DFT results

1. a-InGaZnO₄ (low density, 5.53 g/cc), O atom (bonded to 1 Ga and 2 Zn; 2.73 Å from the defect) at an O vacancy holding two H (charge 0; as two H on metals; the missing O was bonded to 1 Ga and 2 Zn; nearest metals Zn at 1.7 Å, Ga at 2.2 Å, Zn at 2.6 Å, Zn at 3.3 Å and Ga at 3.7 Å): DFT-r2SCAN (remark: such values missed their lab check; a learned potential made the glass; includes a lasting rearrangement of the glass) quadrupole coupling C_Q of ¹⁷O 4.60 MHz, field-gradient asymmetry η 0.29